| compound | symmetry | system | method | remark | result |
|---|---|---|---|---|---|
| Ca(HSeO3)2·H2O | P-1 | holes | HSE06 + SOC | The holes are so heavy that they may hop rather than move in bands, which the calculation assumes | Seebeck coefficient α for a doping density of 1e+18/cm³ at 300 K 738 uV/K; Seebeck coefficient α for a doping density of 1e+19/cm³ at 300 K 540 uV/K; Seebeck coefficient α for a doping density of 1e+20/cm³ at 300 K 341 uV/K; Seebeck coefficient α for a doping density of 1e+21/cm³ at 300 K 138 uV/K |
| AgHg2BSe4 | I-4 | electrons | HSE06 + SOC | - | Seebeck coefficient α for a doping density of 1e+18/cm³ at 300 K -182 uV/K; Seebeck coefficient α for a doping density of 1e+19/cm³ at 300 K -58 uV/K |
| O9Sc4Sr3 | R3, #146 | positive charge carriers (holes) | HSE06 + SOC | The holes are so heavy that they may hop rather than move in bands, which the calculation assumes | Seebeck coefficient α for a doping density of 1e+18/cm³ at 300 K 756 uV/K; Seebeck coefficient α for a doping density of 1e+19/cm³ at 300 K 558 uV/K; Seebeck coefficient α for a doping density of 1e+20/cm³ at 300 K 363 uV/K; Seebeck coefficient α for a doping density of 1e+21/cm³ at 300 K 182 uV/K |
| monoclinic yttrium oxyhydroxide | - | positive charge carriers (holes) | HSE06 + SOC | - | Seebeck coefficient α for a doping density of 1e+18/cm³ at 300 K 602 uV/K; Seebeck coefficient α for a doping density of 1e+19/cm³ at 300 K 405 uV/K; Seebeck coefficient α for a doping density of 1e+20/cm³ at 300 K 214 uV/K; Seebeck coefficient α for a doping density of 1e+21/cm³ at 300 K 57 uV/K |
| La2S5Sn | Pbam, #55 | n-type carriers | HSE06 + SOC | - | Seebeck coefficient α for a doping density of 1e+18/cm³ at 300 K -304 uV/K; Seebeck coefficient α for a doping density of 1e+19/cm³ at 300 K -132 uV/K; Seebeck coefficient α for a doping density of 1e+20/cm³ at 300 K -41 uV/K |
| BaCuScSe2Te | Cmcm, #63 | positive charge carriers (holes) | r2SCAN + SOC | The undoped crystal's own electrons and holes change the coefficient by 10 μV/K or more up to 10¹⁸ per cm³ at 600 K and up to 10¹⁹ at 900 K, and the second set's often at heavier doping and lower temperature too. Those values hang on the gap, and on giving electrons and holes the same relaxation time. r2SCAN usually makes a gap too narrow. HSE06 gives these bands a gap of 0.93 eV | Seebeck coefficient α for a doping density of 1e+18/cm³ at 300 K 416 uV/K; Seebeck coefficient α for a doping density of 1e+19/cm³ at 300 K 227 uV/K; Seebeck coefficient α for a doping density of 1e+20/cm³ at 300 K 87 uV/K; Seebeck coefficient α for a doping density of 1e+21/cm³ at 300 K 29 uV/K |
| Sr2FeH6 | Fm-3m | electrons | HSE06 + SOC | - | Seebeck coefficient α for a doping density of 1e+18/cm³ at 300 K -650 uV/K; Seebeck coefficient α for a doping density of 1e+19/cm³ at 300 K -452 uV/K; Seebeck coefficient α for a doping density of 1e+20/cm³ at 300 K -259 uV/K; Seebeck coefficient α for a doping density of 1e+21/cm³ at 300 K -101 uV/K |
| Ba7Cl2F12 | P-6, #174 | n-type carriers | HSE06 + SOC | - | Seebeck coefficient α for a doping density of 1e+18/cm³ at 300 K -436 uV/K; Seebeck coefficient α for a doping density of 1e+19/cm³ at 300 K -243 uV/K; Seebeck coefficient α for a doping density of 1e+20/cm³ at 300 K -86 uV/K; Seebeck coefficient α for a doping density of 1e+21/cm³ at 300 K -7 uV/K |
| Al14Ca11O32 | C2, #5 | positive charge carriers (holes) | r2SCAN + SOC | The holes are so heavy that they may hop rather than move in bands, which the calculation assumes | Seebeck coefficient α for a doping density of 1e+18/cm³ at 300 K 724 uV/K; Seebeck coefficient α for a doping density of 1e+19/cm³ at 300 K 526 uV/K; Seebeck coefficient α for a doping density of 1e+20/cm³ at 300 K 326 uV/K; Seebeck coefficient α for a doping density of 1e+21/cm³ at 300 K 109 uV/K |
| F2O6P2Zr | P-3m1, #164 | n-type carriers | r2SCAN + SOC | - | Seebeck coefficient α for a doping density of 1e+18/cm³ at 300 K -573 uV/K; Seebeck coefficient α for a doping density of 1e+19/cm³ at 300 K -376 uV/K; Seebeck coefficient α for a doping density of 1e+20/cm³ at 300 K -189 uV/K; Seebeck coefficient α for a doping density of 1e+21/cm³ at 300 K -40 uV/K |
| As3BrO6Pb2 | P2_1/m, #11 | n-type carriers | HSE06 + SOC | - | Seebeck coefficient α for a doping density of 1e+18/cm³ at 300 K -580 uV/K; Seebeck coefficient α for a doping density of 1e+19/cm³ at 300 K -383 uV/K; Seebeck coefficient α for a doping density of 1e+20/cm³ at 300 K -195 uV/K; Seebeck coefficient α for a doping density of 1e+21/cm³ at 300 K -64 uV/K |
| Ba4S10Zr3 | I4/mmm, #139 | positive charge carriers (holes) | r2SCAN + SOC | The undoped crystal's own electrons and holes change the coefficient by 10 μV/K or more up to 10¹⁸ per cm³ at 600 K and up to 10¹⁹ at 900 K, and the second set's often at heavier doping and lower temperature too. Those values, of which some even have their sign reversed, hang on the gap, and on giving electrons and holes the same relaxation time. r2SCAN usually makes a gap too narrow. HSE06 gives these bands a gap of 1.18 eV | Seebeck coefficient α for a doping density of 1e+18/cm³ at 300 K 648 uV/K; Seebeck coefficient α for a doping density of 1e+19/cm³ at 300 K 451 uV/K; Seebeck coefficient α for a doping density of 1e+20/cm³ at 300 K 268 uV/K; Seebeck coefficient α for a doping density of 1e+21/cm³ at 300 K 104 uV/K |
| MgO12S3Zr | R3c, #161 | positive charge carriers (holes) | r2SCAN + SOC | The holes are so heavy that they may hop rather than move in bands, which the calculation assumes | Seebeck coefficient α for a doping density of 1e+18/cm³ at 300 K 696 uV/K; Seebeck coefficient α for a doping density of 1e+19/cm³ at 300 K 498 uV/K; Seebeck coefficient α for a doping density of 1e+20/cm³ at 300 K 305 uV/K; Seebeck coefficient α for a doping density of 1e+21/cm³ at 300 K 140 uV/K |
| Ca2Sb | I4/mmm | holes | r2SCAN + SOC | The undoped crystal's own electrons and holes change the coefficient by 10 μV/K or more up to 10²⁰ per cm³ at 300 K, up to 10²¹ at 600 K and up to 10²¹ at 900 K, and the second set's often at heavier doping and lower temperature too. Those values, of which some even have their sign reversed, hang on the gap, and on giving electrons and holes the same relaxation time. r2SCAN usually makes a gap too narrow. HSE06 gives these bands a gap of 0.43 eV | Seebeck coefficient α for a doping density of 1e+18/cm³ at 300 K -55 uV/K; Seebeck coefficient α for a doping density of 1e+19/cm³ at 300 K 16 uV/K; Seebeck coefficient α for a doping density of 1e+20/cm³ at 300 K 216 uV/K; Seebeck coefficient α for a doping density of 1e+21/cm³ at 300 K 79 uV/K |
| sudovikovite (platinum diselenide) | - | positive charge carriers (holes) | HSE06 + SOC | - | Seebeck coefficient α for a doping density of 1e+18/cm³ at 300 K -90 uV/K; Seebeck coefficient α for a doping density of 1e+19/cm³ at 300 K -12 uV/K; Seebeck coefficient α for a doping density of 1e+20/cm³ at 300 K 73 uV/K |
| BK2NaP2 | C2/m, #12 | n-type carriers | r2SCAN + SOC | - | Seebeck coefficient α for a doping density of 1e+18/cm³ at 300 K -616 uV/K; Seebeck coefficient α for a doping density of 1e+19/cm³ at 300 K -418 uV/K; Seebeck coefficient α for a doping density of 1e+20/cm³ at 300 K -224 uV/K; Seebeck coefficient α for a doping density of 1e+21/cm³ at 300 K -68 uV/K |
| GaIrRuTi | F-43m, #216 | positive charge carriers (holes) | r2SCAN + SOC | The undoped crystal's own electrons and holes change the coefficient by 10 μV/K or more up to 10¹⁹ per cm³ at 300 K, up to 10²⁰ at 600 K and up to 10²⁰ at 900 K, and the second set's often at heavier doping and lower temperature too. Those values hang on the gap, and on giving electrons and holes the same relaxation time. HSE06 gives these bands a gap of 0.52 eV | Seebeck coefficient α for a doping density of 1e+18/cm³ at 300 K 25 uV/K; Seebeck coefficient α for a doping density of 1e+19/cm³ at 300 K 87 uV/K; Seebeck coefficient α for a doping density of 1e+20/cm³ at 300 K 70 uV/K |
| AsGePZn | I2_12_12_1, #24 | n-type carriers | HSE06 + SOC | - | Seebeck coefficient α for a doping density of 1e+18/cm³ at 300 K -477 uV/K; Seebeck coefficient α for a doping density of 1e+19/cm³ at 300 K -292 uV/K; Seebeck coefficient α for a doping density of 1e+20/cm³ at 300 K -145 uV/K; Seebeck coefficient α for a doping density of 1e+21/cm³ at 300 K -50 uV/K |
| BaMg5Sb4 | P-3m1, #164 | n-type carriers | HSE06 + SOC | - | Seebeck coefficient α for a doping density of 1e+18/cm³ at 300 K -477 uV/K; Seebeck coefficient α for a doping density of 1e+19/cm³ at 300 K -282 uV/K; Seebeck coefficient α for a doping density of 1e+20/cm³ at 300 K -113 uV/K; Seebeck coefficient α for a doping density of 1e+21/cm³ at 300 K -25 uV/K |
| CdHg2SeTe2 | Cmc2_1, #36 | positive charge carriers (holes) | HSE06 + SOC | - | Seebeck coefficient α for a doping density of 1e+18/cm³ at 300 K 413 uV/K; Seebeck coefficient α for a doping density of 1e+19/cm³ at 300 K 238 uV/K; Seebeck coefficient α for a doping density of 1e+20/cm³ at 300 K 109 uV/K; Seebeck coefficient α for a doping density of 1e+21/cm³ at 300 K 28 uV/K |
| BeSiAsP | Cc | holes | r2SCAN + SOC | - | Seebeck coefficient α for a doping density of 1e+18/cm³ at 300 K 473 uV/K; Seebeck coefficient α for a doping density of 1e+19/cm³ at 300 K 286 uV/K; Seebeck coefficient α for a doping density of 1e+20/cm³ at 300 K 136 uV/K; Seebeck coefficient α for a doping density of 1e+21/cm³ at 300 K 45 uV/K |
| GeO (germanium monoxide) | Pca2_1, #29 | n-type carriers | HSE06 + SOC | - | Seebeck coefficient α for a doping density of 1e+18/cm³ at 300 K -592 uV/K; Seebeck coefficient α for a doping density of 1e+19/cm³ at 300 K -396 uV/K; Seebeck coefficient α for a doping density of 1e+20/cm³ at 300 K -217 uV/K; Seebeck coefficient α for a doping density of 1e+21/cm³ at 300 K -87 uV/K |
| BeP4Si2Zn | I-4, #82 | positive charge carriers (holes) | r2SCAN + SOC | - | Seebeck coefficient α for a doping density of 1e+18/cm³ at 300 K 552 uV/K; Seebeck coefficient α for a doping density of 1e+19/cm³ at 300 K 357 uV/K; Seebeck coefficient α for a doping density of 1e+20/cm³ at 300 K 180 uV/K; Seebeck coefficient α for a doping density of 1e+21/cm³ at 300 K 54 uV/K |
| CaLa2O6Pd | P2_1/c, #14 | positive charge carriers (holes) | r2SCAN + SOC | - | Seebeck coefficient α for a doping density of 1e+18/cm³ at 300 K 727 uV/K; Seebeck coefficient α for a doping density of 1e+19/cm³ at 300 K 529 uV/K; Seebeck coefficient α for a doping density of 1e+20/cm³ at 300 K 332 uV/K; Seebeck coefficient α for a doping density of 1e+21/cm³ at 300 K 144 uV/K |